When the reaction O-[C3H9Si]* + Hf(MeCp)2Me(OMe) → O-Hf(MeCp)2(OMe)* + [C3H9Si]Me (Hf(MeCp)2Me(OMe) = methoxo(methyl)bis(methylcyclopentadienyl)hafnium) at a full inhibitor layer of (dimethylamino)trimethylsilane (bound by SiMe3(NMe2) + H* → SiC3H9* + C2H7N; 2.5 per nm²), less one molecule per cell, on a-HfO₂ (6.7 OH/nm²) (1.19 nm² cell, gas at 10 Pa) is calculated with transition-state theory on ωB97M-V//r2SCAN+rVV10 (remark: not checked against measurements; an unconfirmed saddle; one patch of a glass that a learned potential made; with estimated vibrations), the common logarithm of the forward reaction rate coefficient (per second, from the adsorbed state) at 250 °C is -20.2.
We ran transition-state theory on HSE06-D3(BJ)//r2SCAN+rVV10 on the reaction F* + RuO4 → RuO4F* (bound by one of its O in the place of that F) on amorphous SiO2 with 4.1 F per nm² (1.45 nm² cell, gas at 10 Pa) (remark: r2SCAN+rVV10 missed its lab check on sticking probabilities; one patch of a glass that a learned potential made; the saddle may be that of another motion; the slab has a lower form; with estimated vibrations) and found that its common logarithm of the forward reaction rate coefficient (per second, from the adsorbed state) at 250 °C is -5.6.